Calculated properties

Calculations on W on the Sb site (W<sub>Sb</sub>) in double perovskite O<sub>6</sub>SbScSr<sub>2</sub> (space group P2<sub>1</sub>/c) with r2SCAN with HSE06 band edges (remark: further charges may be stable) yield a zero-phonon line for hole capture in charge state 0 of 4.03 eV, a Franck–Condon shift for hole capture at charge 0 of 1.03 eV, an average phonon energy for hole capture in charge state 0 of 88 meV, a lower limit on the Huang–Rhys factor for hole capture by a center of charge 0 of 11.7, a classical barrier height E<sub>b</sub> for nonradiative h⁺ capture at q = 0 of 2.19 eV and an emission peak energy for radiative hole capture in charge state 0 of 3.00 eV.
Calculations on O on the As site (O<sub>As</sub>) in As<sub>3</sub>Ge<sub>2</sub>Si (space group C2/m) (crystallographic site 4i, (x, y, z) = (0.34, 0, 0.33)) with r2SCAN+rVV10 with HSE06 band edges yield a ZPL position for electron capture by a center of charge 0 of 0.66 eV, a lattice relaxation energy for electron capture by the 0 charge state of 0.36 eV, a mean phonon energy E<sub>ph</sub> for capture of an electron by the 0 charge state of 25 meV, a lower limit of the Huang-Rhys parameter for electron capture at q = 0 of 14.6 and a classical barrier for electron capture by multiphonon emission at a center of charge 0 of 0.06 eV.
With r2SCAN with HSE06 band edges, we obtain for the O self-interstitial (O<sub>i</sub>) in MgO<sub>5</sub>Te<sub>2</sub> (space group Pbcn) (remark: further charges may be stable) a ZPL position for electron capture by a center of charge -1 of 1.95 eV, a lattice relaxation energy for electron capture by the -1 charge state of 0.68 eV, a photoluminescence peak energy for radiative recombination of a conduction-band electron with the defect in charge state -1 of 1.28 eV and an emission FWHM at room temperature for electron capture in charge state -1 of 0.62 eV.
Calculations on a Te monovacancy (V<sub>Te</sub>) in AgAlSeTe (space group I2<sub>1</sub>2<sub>1</sub>2<sub>1</sub>) with r2SCAN+rVV10 with HSE06 band edges (remark: further charges may be stable) yield a zero-phonon line for hole capture in charge state -2 of 1.41 eV, a Franck–Condon shift for hole capture at charge -2 of 0.46 eV, an emission peak energy for radiative hole capture in charge state -2 of 0.94 eV and an emission bandwidth at room temperature for hole capture by a center of charge -2 of 0.37 eV.